Simulation summary

CoPt5 in P4/mmm, tetragonal | DFT (r2SCAN) | net moment: 0.68 μB per atom
CoOF in P41212, tetragonal, spins 90° spiral | hybrid DFT (HSE06) | net moment: 0.00 μB per atom
ScVTa2O8 in P2 | r²SCAN+SOC | net moment: 0.17 μB per atom
PtCo7 in P-6m2 | OFR2 | net moment: 1.49 μB per atom
ordered CoIr2Ga0.5Al0.5 in P4/mmm, tetragonal | DFT (PBEsol) | net moment: 0.69 μB per atom
HfTiVSe6 in Cm, monoclinic, +1.5% uniaxial strain along [010] | r²SCAN+D3(BJ) | net moment: 0.14 μB per atom
CrPt5 in Pm, monoclinic | HSEsol | net moment: 0.04 μB per atom
BaIrF6 in R-3m, rhombohedral | SOGGA | net moment: 0.12 μB per atom
C30H15IN9 in P1 | r²SCAN+D3(BJ) | net moment: 0.02 μB per atom
Mo3Pt3Co2 in Pmm2, +4.5% shear strain between [001] and [100] | rMS-RPBEl | net moment: 0.41 μB per atom
Co9InSn2 in P-3m1, trigonal | hybrid DFT (HSE06) | net moment: 1.38 μB per atom
LiLa2FeO6 in R-3, +0.75% uniaxial strain along [0001] | LDA+U (remark: not the ground state) | net moment: 0.30 μB per atom
TiFeIr6 in P-6m2, hexagonal | DFT (LDA) (remark: not the ground state) | net moment: 0.25 μB per atom
ordered MnAl1.5Ga1.5 in C222, orthorhombic, +2.4% biaxial strain in the (001) plane, other dimensions held | DFT (PBEsol) | net moment: 0.48 μB per atom
Ca2MnO3 in Immm | WC | net moment: 0.00 μB per atom
Mn6FeGaO2 in Fm-3m, cubic | PBEsol+SOC | net moment: 2.15 μB per atom
Fe6CoNi3 in P4mm, tetragonal | DFT (PBEsol) | net moment: 1.80 μB per atom
Mn3Si in Pm-3n, cubic | OFR2 | net moment: 0.56 μB per atom
MnFe8Ni3 in Pmmm, orthorhombic | DFT (PBEsol) | net moment: 2.08 μB per atom
MgAu2CoC in P4/mmm, tetragonal | DFT (PBEsol) | net moment: 0.17 μB per atom
Ca2MnSbO6 in C2/m, monoclinic, +1.2% shear strain between [001] and [010] | AK13 (remark: not the ground state) | net moment: 0.40 μB per atom
Hf3MnPd12 in P4/mmm, tetragonal, +3% shear strain between [001] and [110] | hybrid DFT (HSE06) | net moment: 0.30 μB per atom
FeO2Br in C2/m, monoclinic | DFT (PBEsol) | net moment: 0.00 μB per atom
CsFeO2 in Fd-3m | DFT (r2SCAN) (remark: not the ground state) | net moment: 1.25 μB per atom